Crystal; Symmetry; Case; experimental value; Theory; Remark; Surface energy [J/m^2]
LuZrN₂; #166; (10-14) slab; -; DFT-r2SCAN; -; 1.46
PrNi₂Bi₂; #129; (211) slab, spin polarization neglected; -; r²SCAN+rVV10; -; 0.92
hexagonal diamond Si; P63/mmc; (21-30) surface; Si (Fd-3m): surface energy = 1.24 J/m²; DFT-r2SCAN; -; 1.40
ErNi₃Al₉; #155; (01-18) slab, spin polarization neglected; -; DFT-r2SCAN; -; 1.83
YZnAlGe₂; #156; (10-11) slab; -; DFT-r2SCAN; -; 0.72
PdS₂ (palladium disulfide); #15; (110) slab; -; DFT-r2SCAN; -; 0.63
Ti₄V₃; #11; (11-1) slab; -; DFT-r2SCAN; -; 2.20
Zr₆MnBi₂; #189; (21-30) slab; -; r²SCAN+rVV10; -; 1.55
TaNbB; #63; (101) slab; -; r²SCAN+rVV10; -; 3.32
beta-NaFeO2-type lithium indium sulfide; -; (100) slab; -; r²SCAN+rVV10; -; 0.68
orthorhombic barium chloride; -; (011) slab; -; r²SCAN+rVV10; -; 0.41
SmMn₆Sn₆; #191; (0001) slab; -; DFT-r2SCAN; -; 0.89
ErCl₃ (erbium(III) chloride); #194; (11-20) slab; -; r²SCAN+rVV10; -; 0.07
Sc₄NiRh; #97; (211) slab; -; DFT-r2SCAN; -; 1.39
TlYTe₄; #125; (001) slab; -; DFT-r2SCAN; -; 0.16
Hg₂SiF₅; #8; (13-1) slab; -; r²SCAN+rVV10; -; 0.29
inverse spinel zinc orthostannate; #91; (110) slab; -; r²SCAN+rVV10; -; 1.42
Mn₅Ga₂Si; #139; (100) slab; -; DFT-r2SCAN; -; 1.55
SrCaPb; #62; (102) slab; -; DFT-r2SCAN; -; 0.69
BaNd₂NiO₅; #71; (011) slab; -; r²SCAN+U; -; 1.04
BaPbHf₂O₆; #146; (01-15) slab; -; DFT-r2SCAN; -; 1.26
BaSbO₂Br; #63; (130) slab; -; r²SCAN+rVV10; -; 0.47
Bi14WO24; P1; (11-2) surface; -; DFT-r2SCAN; -; 0.25
Ti₄TaOs; #12; (310) slab; -; DFT-r2SCAN; -; 2.30
TaNb₃V₄O₂₀; #6; (101) slab; -; DFT-r2SCAN; -; 0.88
Ca3YZn4; P4/mmm; (110) surface; -; DFT-r2SCAN; -; 0.83
Ba₄SnSb; #107; (101) slab; -; DFT-r2SCAN; -; 0.40
RuO₂ (ruthenium oxide); #136; (100) slab; -; DFT-r2SCAN; -; 1.73
Ti₅Te₄; #87; (310) slab; -; DFT-PBEsol; -; 0.72
cubic indium germanate; -; (111) slab; -; DFT-r2SCAN; may be polar; 1.65
Pt (platinum); -; (110) slab; Pt (Fm-3m): mean surface energy = 2.28 J/m² (at the melting point); DFT-r2SCAN; -; 1.90
LuPtSn; #189; (20-21) slab; -; DFT-r2SCAN; -; 1.25